Computed values

zinc-blende InP (#216), K_In, charge state -2, K relaxed off-center by HSE06 => interatomic distance from K to each of its 3 nearest P among the neighbours of K and of its original site 2.93 Å, K–P stretching force constant for the 3 nearest P atoms among the neighbors of K and of its initial site 3.0 eV/Å², K–P distance (4th nearest P among the neighbors of K and of its original site) 2.97 Å, K–P stretching force constant for the 4th nearest P among the neighbors of K and of its initial site 2.9 eV/Å²
amorphous InGaZnO4 with 6.9 OH per nm², band of the C-C stretch of CH3 bonded to C (mixed with the O-C stretch of CH bonded to two C and O; the lower in wavenumber of 2 such; one mode per cell) at the reacting site after the step O-AlMe(OiPr)* + H2O → O-Al(OH)(OiPr)* + CH4 (earlier: AlMe2(OiPr) monomer binds at O-H and loses Me as CH4), 1.2 nm² cell by r²SCAN+rVV10 (remark: one small patch, and a learned potential made the glass; the product may have lower forms) => average length of the stretching bonds 1.515 Å, bond-projected interatomic force constant in Cartesian coordinates 18.9 eV/Å², proportion of the band due to the named motion 53 %
fluorinated α-Al2O3(0001), with 15.3 bridging F per nm², then modified (O replaced by 2 F: 1.5 per nm²), recoil ejection of AlF2 from the surface, one run with AlF2 recoiling as a unit at an initial 11.42 eV along the outward normal, bound to the surface by 3 Al–F bonds, its Al starting 1.10 Å below the uppermost atom, 1.37 nm² supercell at 0 K by r²SCAN molecular dynamics => maximum slab-atom displacement d_max as the AlF2 clears the surface 1.16 Å
reaction Rh(acac)(cod)* → Rh(cyclo[CCH2CH2CHCHCH2CH2CH])(acac)* + H* on Rh(211) precovered with 11.2 B per nm², 1.78 nm² cell, acac: acetylacetonate, cod: 1,5-cyclooctadiene by harmonic transition-state theory on optB88-vdW//rev-vdW-DF2 (remark: the same calculation in rev-vdW-DF2 missed its lab check on clean surfaces' barriers; the surface itself rearranges; may be too fast, as any rise to the separated fragments isn't counted) => log10 k_fwd (s⁻¹) at 200 °C 6.5, log10 k_fwd (s⁻¹) at 300 °C 7.6, log10 k_fwd (s⁻¹) at 400 °C 8.4
zinc-blende GaSb (#216), V_Ga–V_Sb pair, charge 0, atom: Sb with 3 Ga at 2.63 to 2.65 Å, 2.3 Å from the defect by r²SCAN ΔSCF (remark: such values missed their lab check, which had only other elements; one k-point can split like atoms by about 0.3 eV) => Sb 3d XPS chemical shift relative to the defect-free host -0.61 eV, initial-state contribution to the Sb 3d core-level shift relative to the perfect crystal -0.60 eV, ΔEB(Sb 3d) due to final-state effects (vs. the pristine host) -0.01 eV
SiH2I on the Si-terminated (10-12) surface of NbSi2 precovered with 16.9 Nb/nm², surface cell area 1.53 nm² by RPBE//rev-vdW-DF2 (remark: the same calculation in rev-vdW-DF2 missed its lab check on clean surfaces; an adsorbed state may be short-lived; the layer has a lower arrangement that the search missed; the layer is metastable) => E_form (ref. SiH4(g), HI(g), H2(g)) -2.51 eV
HfSiO4 (I41/amd), Sc on Hf's site, charge +1, spin 1, about C1 symmetry, nucleus: O with 1 Si at 1.65 Å and 2 Hf at 2.18 to 2.28 Å, 4.39 Å from the atom with the most spin by HSE06 (remark: a lower, rearranged state exists) => smallest-magnitude principal value of the ¹⁷O hyperfine tensor 0.96 MHz, intermediate-magnitude principal value of the ¹⁷O hyperfine tensor 1.42 MHz, ¹⁷O A-tensor eigenvalue of largest magnitude -58.8 MHz, core-polarization contribution to the ¹⁷O isotropic hyperfine coupling constant 16.8 MHz
W(110) + 0.9 F nm⁻² (terrace), etch step *WOF2 + *F → WOF3(g) (the W is an adatom, and takes F from the terrace), 1.13 nm² surface cell by RPBE//r²SCAN+rVV10 (remark: not checked against measurements; the open-shell product is less sure; the saddle may be that of another motion) => Ea,overall (largest rise from any state to a later one, incl. desorption) 3.08 eV
Si (#227), Be_Si at a Lomer edge dislocation, Burgers vector 1/2⟨110⟩, line along ⟨110⟩, glide plane (001), core structure: 5/7 ring, one defect per 15.4 Å of line by dielectric-dependent r²SCAN hybrid on r²SCAN geometries (remark: the same calculation in r2SCAN missed its lab check; the crystal between the cell's cores is strongly sheared) => dislocation binding energy of the defect with charge -2, positive if attractive 0.65 eV
an extra F atom in amorphous Hf41Si11N48, in one cell, at the highest saddle of the easiest endless path, with nearby atoms Hf 2.04, Hf 2.20, Hf 2.27, N 2.31 Å away, without zero-point energy by PBEsol on rescaled r²SCAN geometries (remark: not checked against measurements; for H in metallic glasses such barriers are mostly above the measured ones; a learned potential made the glass) => activation energy of permeability (per atom, from F2 gas) -2.37 eV, activation energy of the diffusion coefficient 2.02 eV
zircon-type ZrSiO4, Al_Si–F_O pair, charge -1, spin 1/2, about Cs symmetry, nucleus: Zr with 7 O at 2.16 to 2.34 Å and 1 F at 2.25 Å, with the most spin by r²SCAN on HSE06 geometries (remark: hardly checked against measurements for such a metal; the orbital term is left out, and may be large; the isotropic part lacks core polarization; in a test radical the isotropic part was over 25% off the all-electron value) => ⁹¹Zr anisotropic hyperfine coupling constant b (A∥ = a + 2b) 22.4 MHz
amorphous In-Ga-Zn-O (In:Ga:Zn = 1:1:4), O atom (neighbours Ga at 1.96 Å (which has 4 O), Zn at 1.97 Å (4 O), Zn at 2.14 Å (4 O), Zn at 2.14 Å (4 O); 1.78 Å from the defect) at an O vacancy (charge +2; the missing O was bonded to 1 Ga and 3 Zn; nearest metals Ga at 1.8 Å, Zn at 2.0 Å, Zn at 2.3 Å, Zn at 2.5 Å and Ga at 2.9 Å) by LAK on r²SCAN geometries (remark: such values missed their lab check; a learned potential made the glass) => C_Q(¹⁷O) -3.99 MHz, asymmetry parameter η of the electric field gradient tensor 0.59
O-site N near the a-Al2O3/a-InGaZn4O7 interface, 4-coordinated site (all Al) in amorphous Al2O3, 2.3 Å away from interface 1 by HSE06 (remark: one site in one model; this method missed its lab check; includes rebonding) => ΔQ = (Σ mi ΔR_i²)^½ between charge states 0 and -1 14.6 amu^½ Å
gaseous VH(NHMe)3, name: hydridotris(methylamido)vanadium by ωB97M-V//ωB97X-D3(BJ) => V 3d character of the orbital vacated on vertical ionization 89 %, RMS radius of the orbital vacated by vertical ionization 1.1 Å
bixbyite In2O3 (#206), Tc_In, charge +2, spin 1, on the In site with 6 O at a mean 2.19 Å, about C2 symmetry, nucleus: In with 6 O at 2.12 to 2.31 Å, 3.38 Å from the atom with the most spin, mean of 2 alike by PBEsol on HSE06 geometries (remark: the isotropic part lacks core polarization) => indium-115 isotropic HFC constant 131 MHz, b(¹¹⁵In) (A∥ = a + 2b) 3.37 MHz
Sc adatom on freestanding 1T-PtSe2 (monolayer) with an isolated Pt vacancy by r²SCAN+rVV10 (remark: not checked against measurements; may not be converged; the atom pulls one of the sheet's from its place; from below, a trap on the path costs more to leave; leaving the opening costs more) => ΔE‡ for downward passage through the sheet, relative to the landing site on the upper face 4.41 eV, Eb(bottom→top) through the sheet, referenced to the landing site 0.28 eV
amorphous indium-gallium oxide (1:5 In:Ga), O atom (neighbours Ga at 1.82 Å (which has 5 O), Ga at 1.89 Å (5 O), Ga at 1.92 Å (5 O)), pristine, quenched model 7, 1 eV broadening, energies calibrated against the measured ZnO peak by LAK with a full core hole on r²SCAN geometries (remark: such values missed their lab check; a learned potential made the glass) => leading-edge position of the O K-edge XAS at σ_abs = 0.25 Mb 532.61 eV, intensity-weighted mean energy of the O K-edge absorption (528–548 eV) 539.71 eV, 1st peak energy in O K-XANES (of 3 peaks) 534.1 eV, hν at the 2nd of 3 O K-edge absorption maxima 538.5 eV, photon energy at the 3rd of 3 O K-edge absorption maxima 541.8 eV
4H-SiC (P63mc), vanadium (V, which isn't a vacancy) on Si's site next to interstitial C, 4H polytype, charge +2, spin 1/2, on the quasi-cubic site of Si, about Cs symmetry, nucleus: C with 3 Si at 1.86 to 1.91 Å and 1 V at 1.89 Å, 1.89 Å from the atom with the most spin, mean of 2 alike by DD-PBE0 on HSE06 geometries => isotropic ¹³C hyperfine coupling constant -3.90 MHz, dipolar part of the ¹³C hyperfine interaction, (A∥ − A_iso)/2 4.79 MHz, spin density integrated over the atom's Voronoi cell 0.032 electrons
HCHO on EtCp-precovered Ir(111) (1.9 EtCp/nm²), surface cell area 1.61 nm² by r²SCAN+rVV10//rev-vdW-DF2 (remark: the same calculation in rev-vdW-DF2 missed its lab check on clean surfaces) => adsorption energy (negative values indicate binding) -1.26 eV
amorphous SiO2 surface with an OH density of 4.1 nm⁻², reaction O-H* + O-Ni(C5H5)* → (O)2Ni* + CpH (later ligand exchange; following O-H* + NiCp2 → O-Ni(C5H5)* + CpH; the grafted Ni is bonded to one O and one OH of the surface), 1.45 nm² surface cell by rev-vdW-DF2//r²SCAN+rVV10 (remark: not checked against measurements; one patch of a glass that a learned potential made) => reaction energy to the separated products 1.78 eV, surface reaction energy excluding product desorption 0.68 eV, E_des of the gaseous product 1.11 eV
monoclinic ZrO2, Cl_O, O sublattice position coordinated by 3 Zr atoms, mean separation 2.09 Å, total spin magnetization 1 μB (charge state 0), 0 μB (charge state -1) by DD-r²SCAN (remark: a lower electronic state was found; such values missed their lab check) => vertical photoionization energy for electron emission from charge state -1 1.03 eV
O-vacancy defect near the interface between Al2O3 and In0.5Ga0.5As(110), 0.3 Å into the amorphous Al2O3 from interface 1, the upper (110) face of In0.5Ga0.5As against Al2O3, at a site bonded to 2 Al + 1 Ga, Fermi level at the VBM of In0.5Ga0.5As, against O2 molecules by r2SCAN (remark: one site in one model; includes a wider rearrangement of the stack; not converged with the cell's size; not checked against measurements) => formation energy (q = 0) 3.96 eV
MgO (magnesium oxide) (#225), Na_Mg–Na_Mg pair, charge 0, spin 1, about D2h symmetry, nucleus: Mg with 6 O at 2.03 to 2.12 Å, 2.05 Å from the atom with the most spin, mean of 4 alike by PBEsol on HSE06 geometries (remark: HSE06, which gave the structure, may spread the hole too far; not a gapped ground state in this method) => ²⁵Mg quadrupolar coupling constant CQ -4.05 MHz, spin density integrated over the atom's Voronoi cell -0.001 electrons
the product complex of the gas-phase protolysis Ta((CH3)3CN)(N(CH3)2)3 + H2O2 → Ta((CH3)3CN)(N(CH3)2)2(OOH) + HN(CH3)2, singlet by ωB97X-D3(BJ) => r_H–N (bond formed during the reaction) 1.02 Å, Mayer bond order (MBO) of the H–N bond created during the reaction 0.95
the reaction SiCl4* → SiCl3* + Cl* on Si-terminated tetragonal WSi2(112) precovered with 6.4 Br per nm², 1.24 nm² cell by RPBE//rev-vdW-DF2 (remark: the layer has a lower arrangement that the search missed; the surface itself rearranges; counts from the reactant's rearranged layer; the top may be too high, as its layer is in a higher form than the reactant's; the clean surface's value is doubtful; it binds differently on the clean surface) => transition-state destabilization relative to the clean surface, both energies referenced to the gas (positive = less stable) 2.57 eV
CaF2 (calcium fluoride) (#225), V_F, net spin moment: 0 μB for charge +1, 1 μB for charge 0 by DD-r²SCAN (remark: such values missed their lab check) => E_rel (q = +1, from the q = 0 geometry) 2.03 eV, Huang–Rhys factor on the q = +1 potential energy surface, starting from the q = 0 structure 58, effective harmonic phonon energy of the q = +1 potential energy curve in the +1/0 configuration coordinate diagram 30 meV, E_rel (q = 0, from the q = +1 geometry) 2.09 eV, Huang–Rhys factor on the q = 0 potential energy surface, starting from the q = +1 structure 55, effective harmonic phonon energy of the q = 0 potential energy curve in the +1/0 configuration coordinate diagram 34 meV
GaAs (F-43m) with Mn on 3.12% of the Ga sites (6.9×10²⁰ cm⁻³), periodic array of neutral dopants, at the undoped r2SCAN lattice, site symmetry -43m, no spin-orbit coupling by r2SCAN (remark: not checked against measurements) => fraction of spectral weight remaining in the unfolded band at the Fermi surface (FS) 79 %, Mn band character at EF 9.3 %, site-projected band weight at the Fermi surface (replaced atom, before doping) 0.9 %
monoclinic HfO2 (#14), Sr_Hf–Li_i pair, charge 0, spin 1/2, about C1 symmetry, nucleus: Hf with 7 O at 1.96 to 2.26 Å, 2.26 Å from the atom with the most spin by r²SCAN on HSE06 geometries (remark: this charge is never the stable one) => spin density integrated over the atom's Voronoi cell -0.011 electrons
H_O (one H on an O site) in amorphous In-Si-Zn oxide with In:Si:Zn = 3:1:2, site-averaged by DD-PBE0 + transition-state theory with r²SCAN prefactors (remark: a learned potential made the glass; not checked against measurements) => base-10 logarithm of the transition-state-theory rate (per second) of the lowest-barrier H hop between metal neighbors, q = +1, 100 °C -6.1, base-10 logarithm of the transition-state-theory rate (per second) of the lowest-barrier H hop between metal neighbors, q = +1, 250 °C -0.7, base-10 logarithm of the transition-state-theory rate (per second) of the lowest-barrier H hop between metal neighbors, q = +1, 400 °C 2.3
a free-standing (101) film of 6 cation layers cut from rutile (P42/mnm) GeO2, 2×1 cell, with 5 HF taken up on each face per 46 Å² cell by r²SCAN+rVV10 (remark: not checked against measurements; some molecules are loosely bound and turn easily; sensitive to the arrangement of H) => mean nearest-neighbor cation–anion distance in cation layer 1 from the face with higher E_vac 1.864 Å, mean nearest-neighbor cation–anion distance in cation layer 2 from the face with higher E_vac 1.887 Å, mean nearest-neighbor cation–anion distance in cation layer 3 from the face with higher E_vac 1.887 Å, mean nearest-neighbor cation–anion distance in cation layer 4 from the face with higher E_vac 1.887 Å, mean nearest-neighbor cation–anion distance in cation layer 5 from the face with higher E_vac 1.888 Å, mean nearest-neighbor cation–anion distance in cation layer 6 from the face with higher E_vac 1.856 Å
polar Pca2_1 ZrO2(111) slab between the (0001) faces of two ruthenium electrodes shorted together, 6 cation planes thick, hcp Ru strained to fit the film, abrupt single-domain model, polarization counted from cubic fluorite, with 1/2 N added for each outermost cation at its top interface, polarized away from the top interface, at the interface that the polarization points away from by r²SCAN+rVV10 (remark: not checked against measurements) => d(outermost film cations–first electrode plane) 3.09 Å, first-layer buckling of the electrode 0.28 Å, areal Bader charge density of the nearer half of the electrode 5.14 e/nm², average Bader charge of the film's outermost N atoms -1.01 e, average Bader charge of the film's outermost O atoms -1.25 e, signed distance from the film's outermost cation plane to its outermost nitrogen atom (outward positive) 2.10 Å
the gas-phase abstraction GeCl2 + SiCl3 → GeCl + SiCl4 by CCSD(T)//ωB97X-D3(BJ) => H(products) − H(reactants) at 298 K -56.1 kJ/mol